When V_O near the a-HfO2/a-Al2O3 interface (interface 1, depth 3.0 Å into a-Al2O3, 3 aluminum neighbors) is calculated with hybrid DFT (HSE06) (remark: one site in one model), the net spin moment (charge state 0) is 0.00 μB and the shortest distance across the vacancy, Al-Al (charge state 0) is 2.90 Å.
When GeTe (germanium telluride) (R3m) (polar rhombohedral structure, in compression along [0001], other stresses relaxed) is calculated with DFT (r2SCAN) (remark: not checked against measurements; approximate; only a few wavevectors were tested), the true stress at the first instability (an elastic one) is 2.11 GPa and the engineering compressive strain at the first instability is 6.0 %.
When the first transition state in the aqueous cleavage of the Si-N bond of Si(OH)3-N(SiH3)2 (a cluster model of silicon nitride) by acetic acid (3 further explicit waters, etchant at 1 mol/L, associative path; at this point: Si-O forms) is calculated with ωB97M-V/SMD//B3LYP-D4, the Si-N Wiberg bond order (bond to the leaving group) is 0.56, the intrinsic atomic orbital charge on the central Si is 1.86 e, the intrinsic atomic orbital charge on the leaving N is -1.12 e and the Si-O Wiberg bond order (forming bond) is 0.07.
We ran harmonic transition-state theory on optB88-vdW//rev-vdW-DF2 on the reaction CH3CH2OH* → CH3CH2O* + H* on Rh(111) precovered with 2.5 Me-amd per nm² (1.57 nm² cell, Me-amd: N,N'-dimethylacetamidinate) (remark: the same calculation in rev-vdW-DF2 missed its lab check on clean surfaces' barriers) and found that its log10 of the forward rate constant in s⁻¹ (200 °C) is 5.8, its log10 of the forward rate constant in s⁻¹ (300 °C) is 6.9, its log10 of the forward rate constant in s⁻¹ (400 °C) is 7.6 and its log10 of the backward rate constant in s⁻¹ (300 °C, per site at unit coverages) is 6.6.
When Cr_Ge in argutite (germanium dioxide) (total magnetization (μB): 2 for q = 0, 3 for q = -1) is calculated with DFT (r2SCAN), the mass-weighted displacement ΔQ between the charge states (0/-1) is 0.82 amu^½ Å and the largest displacement of an atom between the charge states (0/-1) is 0.06 Å.
When the reaction Si2Cl6* → 2 SiCl3* on Si-terminated TaSi2(10-12) precovered with 7.9 Cl per nm² (1.53 nm² cell) is calculated with optB88-vdW//rev-vdW-DF2 (remark: the same calculation in rev-vdW-DF2 missed its lab check on clean surfaces' barriers; the surface itself rearranges; the layer rearranges into a lower form than its reference; an adsorbed state may be short-lived; the barrier may be too high, as the path starts above the reactants' lowest state; counts from the reactant's rearranged layer; the top may be too high, as its layer is in a higher form than the reactant's; may include a further rebuilding of the surface; DFT didn't follow the whole path), the activation barrier from the adsorbed reactant is 2.64 eV.
We ran DFT (r2SCAN) on Ni replacing Ge at a full screw dislocation in Ge (germanium) (Fd-3m) (Burgers vector 1/2⟨110⟩, line along ⟨110⟩, core structure: glide set, reconstructed with a double period, one defect per 16.1 Å of line) (remark: not checked against measurements) and found that its transition level above the bulk valence band (0/-1, in the bulk) is 0.09 eV.
When an H atom (neighbours In at 1.89 Å (which has 4 O), In at 2.13 Å (5 O); nearest O at 2.48 and 2.48 Å) at an O vacancy holding one H (charge -1; as H on metal; the missing O was bonded to 3 In and 1 Ga; nearest metals In at 1.8 Å, Ga at 1.9 Å, In at 2.4 Å, In at 2.8 Å and In at 3.4 Å) in amorphous In-Ga-Zn-O (In:Ga:Zn = 10:1:1) is calculated with DFT (r2SCAN) (remark: such values missed their lab check, which had only other elements; a learned potential made the glass; it may ionize in a larger cell; metals trap two of the electrons, and in HSE06 such forms are almost never as stable as charge +1), the quadrupole coupling C_Q of ²H is 0.033 MHz and the field-gradient asymmetry η is 0.56.
When the gas-phase dissociative electron attachment e⁻ + GaMe(Me-amd) → GaMe + Me-amd⁻ (Me-amd: N,N'-dimethylacetamidinato) is calculated with CCSD(T)//ωB97X-D3(BJ) (remark: not checked against measurements), the thermochemical threshold energy at 0 K is 0.58 eV.
We ran DFT (r2SCAN) on a Zn atom (bonded to 4 O; 3.74 Å from the defect) at an O vacancy holding two H (charge +2; as one H on metal and a hydroxyl; the missing O was bonded to 2 Ga and 1 Zn; nearest metals Zn at 1.7 Å, Ga at 1.8 Å, Ga at 3.0 Å, Ga at 3.1 Å and Ga at 3.6 Å) in amorphous Ga-Zn-O with Ga:Zn = 1:1 (remark: not checked against measurements; a learned potential made the glass; includes a lasting rearrangement of the glass; without the cell's charged background, about 0.2 eV higher per unit of positive charge; with the core hole its sign may differ) and found that its initial-state Zn 1s binding-energy shift (relative to its element's mean in the defect-free film) is 0.42 eV and its initial-state Zn 1s binding-energy shift (relative to the same atom without the defect) is 0.68 eV.
When a Be_Ga-O_N pair in GaN (gallium nitride) (lowest-energy structure taken separately for each charge) is calculated with DFT (r2SCAN) (remark: not checked against measurements), the relaxation volume (charge 0) is -6.1 Å³, the slope of the formation energy with tensile biaxial strain in the (001) plane (charge 0) is 169 meV/% and the slope of the formation energy with tensile strain under uniaxial stress along [100] (charge 0) is 57 meV/%.
When a Ga atom (bonded to 4 O at 1.80 to 1.93 Å) in amorphous In-Ga-Zn oxide (In:Ga:Zn = 2:3:1) (defect-free, quenched sample 6) is calculated with r2SCAN with semicore states (remark: such values missed their lab check; a learned potential made the glass), the quadrupole coupling C_Q of ⁷¹Ga is 31.3 MHz.
We ran HSE06 on r2SCAN geometries on an O atom (bonded to 3 In; 3.22 Å from the defect) at an O vacancy holding one H (charge +1; as H on metal; the missing O was bonded to 3 In and 1 Zn; nearest metals Zn at 1.8 Å, In at 2.2 Å, In at 2.3 Å, In at 2.8 Å and In at 2.9 Å) in amorphous In-Zn-O with In:Zn = 1:1 (remark: such values missed their lab check; a learned potential made the glass) and found that its quadrupole coupling C_Q of ¹⁷O is 4.71 MHz.
We ran ωB97M-V//r2SCAN+rVV10 on TaCl5 on fluorinated β-Ga2O3(010) (2.9 terminal F and 8.7 bridging F per nm²) (associative (non-dissociative) adsorption at 0.73 nm⁻²) (remark: not checked against measurements; the surface is metastable, as it has a lower form) and found that its adsorption energy (negative if bound) is -2.10 eV.
When the band of the bend of NH bonded to three Mo (2 modes per cell) at the reacting site after the step NH2* → NH* + H* (earlier: NH2 is adsorbed alone) on clean Mo(110) (cell covering 1.1 square nanometres) is calculated with r2SCAN+rVV10 (remark: such values missed their lab check in r2SCAN+rVV10; the product may have lower forms), the harmonic wavenumber of the band's lowest mode is 663 cm-1 and the harmonic wavenumber of the band's highest mode is 687 cm-1.
When S in place of one Ni atom 0.1 Å below the Ni/Si-terminated NiSi(010) surface (axes b < a < c, S relaxes off the site) is calculated with rev-vdW-DF2 (remark: this method missed its lab check on pure metals; metastable, as the impurity lies lower away from the site), the substitution energy (S taken from gaseous H2S minus H2, Ni returned to ferromagnetic solid Ni) is -0.50 eV and the segregation energy (from the like site 5.0 Å deep, negative if this site is favored) is -3.58 eV.
We ran rev-vdW-DF2 on SiHCl3 adsorbed on a Co/Si-terminated CoSi(100) slab already carrying 3.2 Me-amd per nm² (1.56 nm² cell, Me-amd: N,N'-dimethylacetamidinate) (remark: this method missed its lab check on clean surfaces; the layer has a lower arrangement that the search missed) and found that its adsorption energy (negative if bound) is -0.56 eV.
We ran r2SCAN+rVV10 on a free-standing (001) film of 6 cation layers cut from polar orthorhombic (Pca21) HfO2 (polar axis c, 1×2 cell, with 2 × (OH⁻ added on the positive face and H⁺ added on the negative face), doped with 2 Sc for Hf and 1 O vacancy per 52 Å² cell, dopants in the outermost cation layer at the polarization's positive face) (remark: not checked against measurements) and found that its mean change on doping in the bond vectors of cation layer 1 (counted from the polarization's positive face) is 0.41 Å, its mean change on doping in the bond vectors of cation layer 2 (counted from the polarization's positive face) is 0.18 Å, its mean change on doping in the bond vectors of cation layer 3 (counted from the polarization's positive face) is 0.04 Å, its mean change on doping in the bond vectors of cation layer 4 (counted from the polarization's positive face) is 0.01 Å, its mean change on doping in the bond vectors of cation layer 5 (counted from the polarization's positive face) is 0.01 Å and its mean change on doping in the bond vectors of cation layer 6 (counted from the polarization's positive face) is 0.00 Å.
We ran hybrid DFT (HSE06) on O interstitial close to the Si(111)/SiO2 interface (6.2 Å from interface 1 in a-SiO2, bonded to 2 Si for q = 0 and to 2 Si for q = -2) (remark: one site in one model; includes a wider rearrangement of the stack; the defect moves or rebonds away from this site; not converged with the cell's size; its depth differs with its charge; this method missed its lab check; includes rebonding) and found that its mass-weighted displacement ΔQ between the charge states (0/-2) is 26.8 amu^½ Å.
When layered hexagonal (held flat) GaN with Mg on 16.7% of the cation sites and Sn on 16.7% of the cation sites (stress-free, one quasi-random Ga32Mg8Sn8N48 cell) is calculated with HSE06 on r2SCAN+rVV10 geometries (remark: not checked against measurements), the energy relative to the wurtzite phase is 352.7 meV per formula unit.
When the gas-phase protolysis SiHCl(OCH3)2 + CH3OH → SiH(OCH3)3 + HCl is calculated with CCSD(T)//ωB97X-D3(BJ), the reaction enthalpy at 298 K is -12.2 kJ/mol.
We ran rev-vdW-DF2 on the reaction Pt(CH3)2(CO)2* → Pt(CH3)(CO)2* + CH3* on Si-terminated PtSi(011) (axes b < a < c) precovered with 5.7 I per nm² (1.58 nm² of surface per periodic cell) (remark: this method missed its lab check on clean surfaces' barriers; the surface itself rearranges; the layer rearranges into a higher form than its reference, and a lower one may exist; it binds differently on the clean surface) and found that its energy of the transition state less that on the clean surface, both relative to the gas is 2.35 eV.
We ran PBE0-D3(BJ)/SMD//B3LYP-D4 on the aqueous cleavage of the Si-C bond of SiF3-CH2NH2 (a cluster model of a low-k film, as made or after a plasma) by HF (3 further explicit waters, etchant at 1 mol/L, associative path) (remark: this method missed its lab check) and found that its Gibbs energy of the reactant complex relative to the separated reactants (25 °C) is -5.8 kJ/mol, its Gibbs energy of the first transition state relative to the separated reactants (Si-O forms and H transfer, 25 °C) is 13.9 kJ/mol, its Gibbs energy of the first intermediate relative to the separated reactants (adduct, 25 °C) is -50.3 kJ/mol, its Gibbs energy of the second transition state relative to the separated reactants (Si-F forms and 3 H transfers, 25 °C) is -3.5 kJ/mol, its Gibbs energy of the second intermediate relative to the separated reactants (adduct, 25 °C) is -46.4 kJ/mol and its Gibbs energy of the third transition state relative to the separated reactants (Si-C breaks and H transfer, 25 °C) is 50.3 kJ/mol.
When a Cl atom (in Cl3Ti; bonded to Ti; one of 2 alike) of reacted TiCl4 (split into Cl3Ti (on F, O and Zn) and Cl (on Zn)) on fluorinated wurtzite ZnO(10-10) with 11.9 F per nm² (adsorbed at an areal density of 0.75/nm²) is calculated with PBEsol ΔSCF on r2SCAN+rVV10 geometries (remark: its lab check passed, but had no case like this; the surface is metastable, as it has a lower form; other products may be lower), the core-level Cl 2p3/2 binding energy (from the vacuum level of the adsorbate-free surface, calibrated to one measured line) is 205.30 eV.